Computed values

MoHg7P12N (No. 173) by r2SCAN+rVV10 => density 7.16 g/cm³, energy above competing phases 272 meV/atom, cohesive energy 2.65 eV/atom
SrGaAlSiO6 (No. 14) by DFT-r2SCAN => density 4.51 g/cm³, energy above competing phases 54 meV/atom, cohesive energy 5.94 eV/atom